According to LAK, CS2 (P-3m1) has an average DOS within approximately ±0.2 eV of the Fermi level of 0.352 states/eV per atom and an average Fermi velocity of 7.362 10⁵ m/s.

At the BEEF-vdW level, Zr2Nb2Ge3 (C2/m) (+0.75% biaxial strain in the (001) plane) shows an average DOS within approximately ±0.2 eV of the Fermi level of 0.448 states/eV per atom.

Experimentally, S (Fddd) has a Young's modulus of 19.4 GPa. Experimentally, S (orthorhombic, Fddd) has a shear modulus of 5.3 GPa (single crystal, 298 K, isotropic average). According to rev-vdW-DF2, elemental sulfur (I4/mmm) has an average DOS within approximately ±0.2 eV of the Fermi level of 0.336 states/eV per atom, an average Fermi velocity of 8.558 10⁵ m/s, a Hill-averaged shear modulus GH of 13.16 GPa, an E_Hill of 34.05 GPa, an elastic stiffness coefficient c11 of 100.5 GPa and an elastic stiffness coefficient c12 of 0.87 GPa.

At the LAK level, HfTaGaC (P-3m1) shows an average DOS within approximately ±0.2 eV of the Fermi level of 0.275 states/eV per atom.

According to MS2, Pt3Al4 (R-3m) has an average DOS within approximately ±0.2 eV of the Fermi level of 0.365 states/eV per atom.

At the r2SCAN+SOC level, Hf3AlAs (Cmcm) shows an average DOS within approximately ±0.2 eV of the Fermi level of 0.574 states/eV per atom.

At the AM05 level, Hf3TiCr2Si4 (Amm2) shows an average DOS within approximately ±0.2 eV of the Fermi level of 0.521 states/eV per atom.

According to HSE06, Ti2VW3 (P4/mmm) has an average DOS within approximately ±0.2 eV of the Fermi level of 1.098 states/eV per atom.

At the mBEEF level, Hf3Rh2PdAl3 (P-62m) (-1% biaxial strain parallel to (0001)) shows an average DOS within approximately ±0.2 eV of the Fermi level of 0.438 states/eV per atom.

At the BEEF-vdW level, TaWIr6 (P-6m2) (+2% biaxial strain parallel to (0001)) shows an average DOS within approximately ±0.2 eV of the Fermi level of 0.495 states/eV per atom, a total energy per atom referenced to zero strain of 22.86 meV/atom and a mean in-plane stress σ∥ (positive = tensile) of 11.91 GPa.

According to PBEsol, TlBi (I4/m) has an average DOS within approximately ±0.2 eV of the Fermi level of 0.546 states/eV per atom.

According to WC, Mn2Co3Sn (P-3m1) has an average DOS within approximately ±0.2 eV of the Fermi level of 0.425 states/eV per atom, a spin polarisation in the vicinity of the Fermi level of 77.04 % and a maximum spin magnetic moment on a single atom of 2.990 Bohr magnetons.

According to HSE06, CsCl-type IrAl (+1.5% biaxial strain parallel to (111), zero out-of-plane strain) has an average DOS within approximately ±0.2 eV of the Fermi level of 0.164 states/eV per atom, a total energy per atom referenced to zero strain of 11.24 meV/atom and a mean in-plane stress σ∥ (positive = tensile) of 8.369 GPa.

According to rVV10, rock-salt TaC (Fm-3m) (-2.4% biaxial strain in the (111) plane) has an average DOS within approximately ±0.2 eV of the Fermi level of 0.310 states/eV per atom, an average Fermi velocity of 9.579 10⁵ m/s, a total energy per atom referenced to zero strain of 26.51 meV/atom and a mean in-plane stress σ∥ (positive = tensile) of -15.71 GPa.

At the r²SCAN level, NaMg5 (P6/mmm) (with the lattice vectors of SrMg5) shows an average DOS within approximately ±0.2 eV of the Fermi level of 0.411 states/eV per atom, a Hill-averaged shear modulus GH of 19.39 GPa, an E_Hill of 45.71 GPa, an elastic stiffness coefficient c11 of 41.92 GPa, an elastic stiffness coefficient c12 of 9.69 GPa and an elastic stiffness coefficient c13 of 11.84 GPa.

At the rVV10 level, V5Ru3 (P4/mmm) (+2.25% biaxial strain in the (001) plane, other dimensions held) shows an average DOS within approximately ±0.2 eV of the Fermi level of 1.232 states/eV per atom, a total energy per atom referenced to zero strain of 22.10 meV/atom and a mean in-plane stress σ∥ (positive = tensile) of 10.88 GPa.